{"formula": "the aqueous cleavage of the Si-N bond of Si(NH2)3-NHSiH3 (a cluster model of silicon nitride) by H2SO4", "case": "3 further explicit waters, etchant at 1 mol/L, its parts already together, associative path", "xc": "r2SCAN-D4/SMD//B3LYP-D4", "remark": "this method missed its lab check", "ΔG of the reactant complex vs. separated reactants (25 °C) [kJ mol⁻¹]": -42.7, "activation free energy from the separated reactants to the first transition state (Si–O bond formation) at 25 °C [kJ mol⁻¹]": -34.5, "ΔG for forming the first intermediate, an adduct, from the separate reactants at 25 °C [kJ mol⁻¹]": -54.2, "relative free energy at 25 °C of the adduct formed as the second intermediate, with the sum of the isolated reactants set to zero [kJ mol⁻¹]": -104.1, "Gibbs free energy of TS3 (H transfer) relative to the separated reactants at 25 °C [kJ mol⁻¹]": -105.7, "ΔG(INT3, adduct) vs. separated reactants at 25 °C [kJ mol⁻¹]": -107.9}
{"formula": "hydroxylated m-HfO₂(-111) with 2.3 terminal and 2.3 bridging OH groups per nm²", "case": "band of the Hf-O stretch of O bonded to C and Hf (mixed with the antisymmetric Hf-O stretch of O bonded to C and two Hf; one mode per cell) at the reacting site after the step O-H* + Hf(OMe)4 → O-Hf(OMe)3* + MeOH, 1.3 nm² cell", "xc": "r2SCAN+rVV10", "remark": "not checked against measurements; the product may have lower forms", "infrared band strength per cell for out-of-plane polarisation [km/mol]": 8.1}
{"formula": "gas-phase reaction SiH3N(CH3)2 → SiH2N(CH3)2 + H", "xc": "rev-vdW-DF2//PBE0-D3(BJ)", "remark": "not checked against measurements", "ΔH_rxn at 298 K [kJ mol⁻¹]": 356.8}
{"formula": "non-crystalline InGaZnO₄ formed by cooling at 270 kelvin per picosecond", "case": "O atom (of a hydroxyl; neighbours Zn at 1.86 Å (which has 3 O), Zn at 1.96 Å (5 O); H at 0.983 Å; 0.98 Å from the defect) at interstitial H (charge +1; as a hydroxyl; nearest metals Zn at 2.3 Å, Zn at 2.4 Å, Ga at 2.5 Å, Ga at 2.8 Å and In at 3.2 Å), 1 eV broadening, energy scale calibrated to ZnO's measured peak", "xc": "r2SCAN with a full core hole", "remark": "not checked against measurements; a learned potential made the glass", "O K-edge XAS peak cross-section (1st of 3 peaks) [Mb]": 1.41, "O K-edge absorption cross section at the 2nd of 3 peaks [Mb]": 0.92, "O K-edge NEXAFS cross section at the 3rd of 3 maxima [Mb]": 0.43}
{"formula": "Si(110), with one H on each top Si atom", "case": "MoO2Cl2 adsorbed, 1.25 nm² cell, gas at 10 Pa", "xc": "transition-state theory on rev-vdW-DF2//r2SCAN+rVV10", "remark": "not checked against measurements", "log10 of the equilibrium fractional coverage by the intact molecule at 250 °C, ignoring reactions": -10.0}
{"formula": "gas-phase dissociative electron attachment e⁻ + triazole → C2H2N3⁻ (SMILES C1=NC=N[N]1) + H", "case": "parent molecule: 1,2,4-triazole", "xc": "CCSD(T)//ωB97X-D3(BJ)", "remark": "not checked against measurements", "0 K thermochemical threshold energy [eV]": 1.24}
{"formula": "reaction MoO2Br2(g) + 2 NH3(g) → Mo(s) + N2(g) + 2 HBr(g) + 2 H2O(g)", "xc": "ωB97M-V with measured sublimation enthalpies", "remark": "this method missed its lab check", "ΔH(298 K) of reaction [eV]": 0.04}
{"formula": "gas-phase reaction TiCl3(OtBu) → TiCl3 + OtBu", "xc": "r2SCAN-D4//PBE0-D3(BJ)", "remark": "not checked against measurements", "bond-breaking enthalpy at 298 K [kJ mol⁻¹]": 419.0}